- LiF(100), ligand transfer F* + SiI4 → I* + SiFI3, which hands I to a top Li atom (originally bonded to 5 F), 1.18 nm² cell: ωB97M-V//r2SCAN+rVV10 (remark: r2SCAN+rVV10 missed its lab check on barriers) intrinsic activation energy (relative to the adsorbed reactant) 0.95 eV, energy of the TS referenced to the separated reactants 0.43 eV, reverse barrier from the adsorbed products 0.21 eV
- bare (111) facet of bixbyite-structured In2O3, ligand transfer O* + SOBr2 → O-SOBr* + Br*, which hands Br to a top In atom (originally bonded to 5 O), in-plane supercell area: 1.78 nm2: r2SCAN+rVV10 (remark: not checked against measurements; the barrier may be largely the molecule's release from another site) intrinsic activation energy (relative to the adsorbed reactant) 0.50 eV, energy of the TS referenced to the separated reactants -0.64 eV, reverse barrier 1.05 eV
- Ge(100)-(2×1), with one Br on each dimer atom, etch step (*Ge)2(*GeBr)GeBr + Br(g) → Ge-Br-Ge, with the radical bridging the two atoms whose bond has parted (Br• breaking the Ge-Ge dimer bond), 1.28 nm² cell: rev-vdW-DF2//r2SCAN+rVV10 (remark: r2SCAN+rVV10 missed its lab check on barriers; a barrierless path may exist; semilocal DFT tends to lower or remove radicals' barriers; the saddle may be that of another motion) activation energy referenced to the starting configuration of the path 0.10 eV, activation energy of the reverse reaction, measured from an intermediate 0.64 eV, overall barrier height, max(E_j − E_i) for state j after state i 0.10 eV
- clean InP(110), reaction Sb(CH3)3(g) → Sb(CH3)2* + CH3* (dissociative adsorption; Sb(CH3)2 goes to the P atom and CH3 to the In atom) at two bonded surface atoms (bare In and bare P), 1.47 nm² cell: HSE06-D3(BJ)//r2SCAN+rVV10 (remark: r2SCAN+rVV10 missed its lab check on barriers; a higher saddle may lie on the way) E_a (from the adsorbed state) 2.00 eV, E(TS) − E(separated reactants) 0.64 eV, reverse barrier 2.18 eV